First-principles data

| Formula | Symmetry | System | Functional | Remark | Result |
|---|---|---|---|---|---|
| AuSi | Immm | - | GGA-PBEsol | - | computed band gap 0.00 eV |
| YHSe2 | #31 | - | vdW-DF3-opt1 | - | hole effective mass mh* harmonically averaged over directions 0.475 m_0; G_VRH 17.48 GPa; Young's modulus E in the Hill approximation 43.34 GPa; VRH Poisson's ratio 0.239 |
| SrTa2S5O | #8 | uniaxial strain ∥ [001]: -1% | HSE | - | computed smallest valence-to-conduction band gap at the same k-point 2.158 eV |
| Ta3Pd2 | #139 | (001) in-plane biaxial strain of +2%, no out-of-plane cell relaxation | HSE | without LO-TO splitting | highest-frequency Γ mode without LO–TO splitting 179 cm-1 |
| HgCd3ZnTe5 | R3m | - | GGA-PBEsol | - | bulk modulus 43 GPa |
| Pd3Al | #194 | - | HSE | - | computed band gap 0.00 eV |
| ordered Sn0.25Si0.25Ge0.5 | #160 | (0001) in-plane biaxial strain of +3%, no out-of-plane cell relaxation | GAM | - | computed band gap 0.00 eV |
| TaFeIr2 | #119 | - | r²SCAN | not the ground state; doubtful | net spin moment 0.81 μB/atom |